DFT results

compound, space group, theory, result
V7Tc7Ni3Al4B14, Amm2, DFT (r2SCAN), bulk modulus 266 GPa
Be4As2S, P42/nmc, r²SCAN+rVV10, net magnetic moment 0.00 μB per atom
HfNb3S2, P4mm, MS2, bulk modulus 78 GPa
Co2B6O9ClF2(NO3), P3, r²SCAN+U+rVV10, volume 10.6 Å³ per atom
crednerite CuMnO2, -, r²SCAN+U+rVV10, formation energy -1.50 eV per atom
Ag3Cu4O8, C2/m, DFT (r2SCAN), volume 12.0 Å³ per atom
Bi3ZrIr4O14, R-3m, DFT (r2SCAN), volume 12.2 Å³ per atom
Y6O8(O2), C2/m, DFT (r2SCAN), formation energy -3.54 eV per atom
ordered In0.5Ga0.5O, R-3m, DFT (r2SCAN), volume 12.5 Å³ per atom
Be2As2O7, P-1, DFT (r2SCAN), formation energy -1.82 eV per atom
Fe2Se3, C2/c, DFT (r2SCAN), formation energy -0.30 eV per atom
LiInGe2P4, I-4, hybrid DFT (HSE06), volume 21.4 Å³ per atom